Computed values

compound & system & method & remark & transition level above valence band of 4H-SiC (+1/0) [eV] \\
\hline
substitutional B at the C site near the interface between SiO2 and the polar faces of 4H-SiC & distance from interface 1 1.3 Å, within 4H-SiC, (0001) Si-face in contact with SiO2 & DFT-HSE06 & one site in one model; one charge is only metastable; includes a wider rearrangement of the stack; this method missed its lab check & -0.84 \\